Calculated properties

With r2SCAN-D4//ωB97X-D3(BJ), we obtain for the protolytic elimination of HCl from PtCl2(CO)2 + PH3 to form Pt(PH2)Cl(CO)2 in the gas phase (remark: the same calculation in ωB97M-V missed its lab check on transition metals' reaction enthalpies) a 298 K reaction enthalpy of -2.4 kJ/mol.
With r2SCAN-D4//ωB97X-D3(BJ), we obtain for the gas-phase ligand exchange AlHF$_2$ + AlH$_3$ → AlH$_2$F + AlH$_2$F (remark: not checked against measurements) a 298 K reaction enthalpy of -2.5 kJ/mol.
With PW6B95-D3(BJ)//ωB97X-D3(BJ), we obtain for gas-phase ligand exchange between MoI$_4$ and Zn(C$_2$H$_5$)$_2$ to form Mo(C$_2$H$_5$)I$_3$ and Zn(C$_2$H$_5$)I (remark: not checked against measurements) a 298 K reaction enthalpy of -61.0 kJ/mol.
Calculations on the gas-phase silylation MoH2(EtCp)2 + SiH4 → MoH2(EtCp)(SiH3) + EtCpH (EtCpH: 1-ethylcyclopentadiene) with PW6B95-D3(BJ)//ωB97X-D3(BJ) (remark: not checked against measurements; an atom bridges the metal and another atom in the product) yield a 298 K reaction enthalpy of 267.0 kJ/mol.
With ωB97M-V//ωB97X-D3(BJ), we obtain for the gas-phase formation of Sn(CH$_3$)$_3$(PH$_2$) and CH$_4$ from Sn(CH$_3$)$_4$ and PH$_3$ by protonolysis a 298 K reaction enthalpy of -55.9 kJ/mol, a free enthalpy of reaction Δ$_r$G at 100 °C and 1 bar of -58.9 kJ/mol, a free enthalpy of reaction Δ$_r$G at 200 °C and 1 bar of -59.5 kJ/mol, a free enthalpy of reaction Δ$_r$G at 300 °C and 1 bar of -60.0 kJ/mol and a free enthalpy of reaction Δ$_r$G at 400 °C and 1 bar of -60.5 kJ/mol.
Calculations on the gas-phase oxidative addition of PH$_3$ to Ru(C$_6$H$_6$) to form RuH(C$_6$H$_6$)(PH$_2$) with ωB97M-V//ωB97X-D3(BJ) (ωB97X-V for some structures) (remark: this method missed its lab check on transition metals' reaction enthalpies) yield a 298 K reaction enthalpy of -197.6 kJ/mol, a free enthalpy of reaction Δ$_r$G at 100 °C and 1 bar of -140.3 kJ/mol, a free enthalpy of reaction Δ$_r$G at 200 °C and 1 bar of -124.6 kJ/mol, a free enthalpy of reaction Δ$_r$G at 300 °C and 1 bar of -109.0 kJ/mol and a free enthalpy of reaction Δ$_r$G at 400 °C and 1 bar of -93.4 kJ/mol.
Calculations on the protolysis reaction AlF$_3$(g) + (CH$_3$)$_3$CNH$_2$(g) → Al((CH$_3$)$_3$CNH)F$_2$(g) + HF(g) with r2SCAN-D4//ωB97X-D3(BJ) yield a 298 K reaction enthalpy of 78.6 kJ/mol.
With PW6B95-D3(BJ)//ωB97X-D3(BJ), we obtain for the gas-phase reaction Mo(MeCp)(CO)(NO) + Si(NH2)(OSiH3)3 → MoH(NHSi(OSiH3)3)(MeCp)(CO)(NO) (second reactant: a molecular model of an amino group on oxide; surface modeled: silicon oxynitride) (remark: not checked against measurements; the path may end in a higher isomer of the product) a 298 K reaction enthalpy of -89.6 kJ/mol.
Calculations on the gas-phase formation of Ta(NH$_2$)$_3$Cl$_2$ and HCl from Ta(NH$_2$)$_2$Cl$_3$ and NH$_3$ by protonolysis with PBE0-D3(BJ)//ωB97X-D3(BJ) (remark: the same calculation in ωB97M-V missed its lab check on transition metals' reaction enthalpies) yield a 298 K reaction enthalpy of 58.1 kJ/mol.
With PW6B95-D3(BJ)//ωB97X-D3(BJ), we obtain for the gas-phase protolysis RuF5 + H2O2 → Ru(OOH)F4 + HF (remark: the same calculation in ωB97M-V missed its lab check on transition metals' reaction enthalpies) a 298 K reaction enthalpy of -63.9 kJ/mol.
Calculations on the gas-phase ligand exchange ZrHCl3 + BH3 → ZrH2Cl2 + BH2Cl with PBE0-D3(BJ)//ωB97X-D3(BJ) (remark: not checked against measurements) yield a 298 K reaction enthalpy of 110.4 kJ/mol.
With PW6B95-D3(BJ)//ωB97X-D3(BJ), we obtain for the gas-phase formation of SiCl(OH)$_3$ and HCl from SiCl$_2$(OH)$_2$ and H$_2$O by protonolysis a 298 K reaction enthalpy of -18.8 kJ/mol.
With r2SCAN-D4//ωB97X-D3(BJ), we obtain for the gas-phase formation of PtF$_4$I$_2$ and HF from PtF$_5$I and HI by protonolysis (remark: the same calculation in ωB97M-V missed its lab check on transition metals' reaction enthalpies; strong spin-orbit coupling is left out) a 298 K reaction enthalpy of -129.6 kJ/mol.
With r2SCAN-D4//ωB97X-D3(BJ), we obtain for the gas-phase ligand exchange Rh(EtCp)(cod) + AlCl3 → Rh(cod)Cl + Al(EtCp)Cl2 (cod: 1,5-cyclooctadiene) (remark: not checked against measurements) a 298 K reaction enthalpy of 123.1 kJ/mol.
Calculations on the gas-phase protolysis MoCp2Cl2 + N2H4 → Mo(NH2NH)Cp2Cl + HCl with ωB97M-V//ωB97X-D3(BJ) (remark: this method missed its lab check on transition metals' reaction enthalpies) yield a 298 K reaction enthalpy of 71.5 kJ/mol, a free enthalpy of reaction Δ$_r$G at 100 °C and 1 bar of 81.9 kJ/mol, a free enthalpy of reaction Δ$_r$G at 200 °C and 1 bar of 84.3 kJ/mol, a free enthalpy of reaction Δ$_r$G at 300 °C and 1 bar of 86.5 kJ/mol and a free enthalpy of reaction Δ$_r$G at 400 °C and 1 bar of 88.5 kJ/mol.
Calculations on gas-phase ligand exchange between Sc(C$_2$H$_5$)Br$_2$ and Zn(C$_2$H$_5$)$_2$ to form Sc(C$_2$H$_5$)$_2$Br and Zn(C$_2$H$_5$)Br with PW6B95-D3(BJ)//ωB97X-D3(BJ) (remark: not checked against measurements) yield a 298 K reaction enthalpy of 46.8 kJ/mol.